Simulation summary

| Compound | Symmetry | Case | Theory | Remark | Substitution energy [eV] |
|---|---|---|---|---|---|
| PtGe2 | Pnnm | Bi substituting for Ge, 1 in 16 | LAK | doubtful: it includes the strain energy of another functional's geometry | 0.39 |
| tetragonal lanthanum dicarbide | I4/mmm, No. 139 | nitrogen on the carbon site, site fraction 1/16 | PBEsol | - | -1.74 |
| ordered Mg₀.₅Zn₀.₅O | C2, No. 5 | aluminum on the zinc site (site 3 of 3), site fraction 1/9 | r²SCAN | doubtful: it includes the strain energy of another functional's geometry | -2.19 |
| copper niobium selenide (Cu₃NbSe₄) | P4̄2m, No. 111 | tantalum on the niobium site, 1 in every 4, with -3% equibiaxial strain parallel to (001) in the ordered crystal's frame | MACE-MPA-0 (machine-learned potential) | - | 0.02 |
| ZrWSe₂Te₂ | P3m1, No. 156 | vanadium on the zirconium site, site fraction 1/4 | rev-vdW-DF2 | - | 1.29 |
| B2 rubidium iodide | - | selenium on the iodine site, site fraction 1/16 | PBE | - | 2.48 |
| PtSeTe | P3m1 | Sb substituting for Te, 1 in 9 | PET-MAD-S 1.6 (machine-learned potential) | doubtful: it includes the strain energy of another functional's geometry | -0.17 |
| ZrSSe | P1, No. 1 | gallium on the zirconium site (next to 3 S and 3 Se), site fraction 1/12 | LDA | doubtful: it includes the strain energy of another functional's geometry | 4.22 |
| scandium aluminate perovskite | - | gallium on the scandium site, site fraction 1/8 | PBEsol | - | 4.76 |
| Na₂CuTiS₄ | P6̄m2, No. 187 | niobium on the titanium site, site fraction 1/4 | PBEsol | - | 0.68 |
| GaVC₂ | R3m, No. 160 | tungsten on the vanadium site, site fraction 1/7 | vdW-DF-cx | doubtful: it includes the strain energy of another functional's geometry | 0.45 |
| Ta₅NbC₆ | P2/m, No. 10 | titanium on the tantalum site (site 3 of 3), site fraction 1/10 | PET-OMAD-S (machine-learned potential) | - | -0.87 |
| NbW₃S₈ | Pmm2, No. 25 | arsenic on the sulfur site (site 3 of 4), site fraction 1/16 | PBE+D3(BJ) | - | 2.33 |
| Hf₃ZrS₅Se₃ | Cm, No. 8 | scandium on the hafnium site (next to 4 S and 2 Se), site fraction 1/6 | r2SCAN+D3(BJ) | doubtful | 0.39 |
| C14 zirconium dialuminide | - | zinc on the aluminum site (site 1 of 2), site fraction 1/24 | PBEsol | - | 0.02 |
| Be₃CdO₄ | Pm, No. 6 | silver on the cadmium site, site fraction 1/4 | PBEsol | - | 2.08 |